DFT results

PET-OMat-S (machine-learned potential) gives Lu2TeS (R3m) a formation energy of -1.53 eV/atom.
GLLB-SC predicts that ZnS (P63mc) (+2.4% uniaxial strain along [11-20]) has a calculated band-gap energy of 3.53 eV. In experiments on unstrained ZnS (zincblende, F-43m), the band gap is 3.54 eV (300 K, direct).
DFT (r2SCAN) gives W₆PtRh intermetallic (P4/mmm) a crystal density of 18.71 g/cm³, an avg. NN distance rNN of 2.794 angstrom, a lattice parameter along the a axis of 3.962 angstrom, a lattice constant c of 7.921 angstrom and an average nearest-neighbor distance at the 12-coordinate Rh site of 2.795 angstrom.
r2SCAN+rVV10 predicts that Fe₂Pb₃O₄Cl₂ (I4/mmm) has a magnetic moment per atom of 0.72 μB/atom.